With PET-OMAD-S (machine-learned potential), we obtain for the neutral point defect Vac(Mo) (site 2 of 2) in MoN (molybdenum mononitride) in P63/mmc (32-atom cell, N-rich) a formation energy of -1.0 eV.
With PBE+D3(BJ), we obtain for a neutral W vacancy (site 2 of 3) in TaW3S8 in Pmm2 (24-atom cell, from the pure elements) a formation energy of 6.4 eV.
With PW91, we obtain for the neutral point defect S(Te) (9-fold site) in PtPdTe2S2 in Pm (24-atom cell, from the pure elements) (remark: doubtful: it includes the strain energy of another functional's geometry) a formation energy of -0.3 eV.
Calculations on a neutral Ru-on-La antisite in LaRu2P2 in I4/mmm (25-atom cell, from the pure elements) with MS2 (remark: doubtful: it includes the strain energy of another functional's geometry) yield a formation energy of 4.4 eV.